First-principles data

Formula & Symmetry & Theory & Average DOS within approximately ±0.4 eV of the Fermi level [states/eV per atom] \\
\hline
Pd1 Pt1 Ti2 & Cmmm & HSE & 0.831 \\